Calculated properties

When lithium substituting for germanium in α-GeTe (R3m, No. 160) is calculated with DD-RSH-CAM, the distance from the Li atom to its nearest neighbour, Te (charge -1) is 2.83 Å and the displacement of the Li atom from the lattice site (charge -1) is 0.04 Å.